First-principles data

rMGGAC run on MgIrSn2 (space group Cmcm) finished: density of states within about 0.2 eV of the Fermi level = 0.261 states/eV per atom
MACE-MPA-0 (machine-learned potential) run on Li4HgP2 (space group R-3m) (remark: without LO-TO splitting) finished: top optical phonon = 356 cm-1
PBEsol run on Y2GeC (space group P63/mmc) finished: density of states within about 0.2 eV of the Fermi level = 0.270 states/eV per atom, shear modulus (Hill average) = 58.32 GPa, Young's modulus (Hill average) = 143.7 GPa, elastic constant C11 = 165.0 GPa, elastic constant C12 = 56.34 GPa, elastic constant C13 = 44.75 GPa
PBEsol+SOC run on UPt2Al3 (space group P6/mmm) (remark: not the ground state) finished: density of states within about 0.2 eV of the Fermi level = 1.167 states/eV per atom, largest spin moment on one atom = 1.227 μB, largest orbital moment on one atom, in size = 1.688 μB
PBEsol run on Cu2PbS2Te (space group Imm2), under 1 GPa pressure finished: lattice constant a = 3.882 Å, lattice constant b = 13.41 Å, lattice constant c = 5.188 Å, density = 6.469 g/cm³, mean distance to the nearest neighbour = 2.367 Å, shortest distance from Cu to its first shell of neighbours = 2.191 Å
rVV10 run on C20H8N2S4 (space group P21), under 1.5 GPa pressure finished: longest distance from S to its first shell of neighbours = 1.745 Å, change in volume = -7.509 %
rSCAN run on RbNaMnH6 (space group F-43m), lattice parameters set to KNaMnH6 values (remark: doubtful) finished: hole mass (harmonic mean over directions) = 2.749 m_e
LDA run on TaTe2 (space group R3m), at 6 GPa finished: density of states within about 0.2 eV of the Fermi level = 0.849 states/eV per atom, mean Fermi velocity = 2.719 10⁵ m/s
PBE0@PBE run on hafnium zirconate (HfZrO4) (space group I41/amd) finished: computed band gap = 6.20 eV
r²SCAN run on La2FePdGe4 (space group Amm2), FM spin arrangement finished: energy of formation = -0.72 eV/atom
PBEsol run on Dy2Pt5Si2 (space group P4/mmm) finished: computed band gap = 0.00 eV
PET-MAD-S 1.6+D3(BJ) (machine-learned potential) run on PoPBr (space group P3m1) finished: shear modulus (Hill average) = 15.30 GPa, Young's modulus (Hill average) = 37.58 GPa, elastic constant C11 = 65.02 GPa, elastic constant C12 = 18.66 GPa, elastic constant C13 = 12.27 GPa, elastic constant C33 = 21.95 GPa
r²SCAN run on Sr2CaIrS6 (space group P21/c) finished: mean distance from the S site to its first shell of neighbours = 2.321 Å
PBEsol run on UWB4 (space group Cmmm) (remark: doubtful: the average over energy may be far from the value at the Fermi level itself, and can even change the other way) finished: density of states within about 0.4 eV of the Fermi level = 0.797 states/eV per atom
HSE06 run on CsRbNaAs (space group P63mc) finished: volume = 39.3 Å³/atom
HSE06 run on Ti4Mo3 (space group Cm) finished: volume = 16.0 Å³/atom
EAM (force field) run on TaTiMoPd (space group P4mm), +3% [100]/[001] shear strain finished: energy relative to the unstrained cell = 4.365 meV/atom, shear stress = 2.749 GPa
AM05 run on disodium selenide (Na2Se) (space group Pn-3m) finished: elastic constant C11 = 13.08 GPa, elastic constant C12 = 14.81 GPa, elastic constant C44 = 3.81 GPa
TM run on Zr4Ti3Al5V4 (space group I4mm) (remark: doubtful: it includes the strain energy of another functional's geometry) finished: energy of formation = -0.19 eV/atom
r²SCAN+D3(BJ) run on HfWS3Se (space group R3m), lattice parameters set to TiWS3Se values finished: computed band gap = 0.00 eV
TASK run on AgGaSO (space group P1), P1 ordering, 60% unlike pairs (remark: doubtful: a label or description may not fit the structure that was computed) finished: onset of strong absorption (10 per μm) = 3.734 eV, reflectance at 589 nm = 15.34 %, refractive index at 589 nm = 2.287, extinction coefficient at 589 nm = 0.001, refractive index at 193 nm = 2.314, extinction coefficient at 193 nm = 0.981
HSE06 run on ScPTe (space group P4/nmm) finished: density of states within about 0.2 eV of the Fermi level = 0.314 states/eV per atom
r²SCAN+rVV10 run on Ti3S4Te2 (space group P-3m1) finished: volume = 22.0 Å³/atom
HSE06 run on Sr2Y4Au4ZnAgIn6 (space group Imm2) finished: volume = 23.9 Å³/atom
HSE06 run on Ba2TiGeO6 (space group P4/mmm) finished: volume = 12.2 Å³/atom
r²SCAN+rVV10 run on Ti3AlN2 (space group P63/mmc) finished: volume = 11.8 Å³/atom
LDA run on CuGa2Te4 (space group P-42m) finished: volume = 27.3 Å³/atom
r²SCAN run on Li2MnZrSe4 (space group P2/m), FM spin arrangement finished: density of states within about 0.4 eV of the Fermi level = 0.101 states/eV per atom, spin polarisation near the Fermi level = 56.01 %, largest spin moment on one atom = 4.409 μB
PBEsol run on BeCu2SnSe4 (space group Aem2) (remark: doubtful: it relaxed to a cell whose proportions differ from the given one's by over 8%) finished: volume = 21.3 Å³/atom
PBEsol run on TaRh2 (space group Cmmm), +0.75% equibiaxial strain in (100) finished: density of states within about 0.2 eV of the Fermi level = 0.521 states/eV per atom, energy relative to the unstrained cell = 1.843 meV/atom, mean in-plane stress, positive in tension = 2.734 GPa
rMS-RPBEl run on Hf4Si5Ge3 (space group Cm) finished: density of states within about 0.4 eV of the Fermi level = 0.298 states/eV per atom
r²SCAN run on Fe3Au5 (space group P2/m), lattice parameters set to Fe3Ir5 values (remark: doubtful: the cell isn't fully relaxed) finished: net moment = 0.00 μB/atom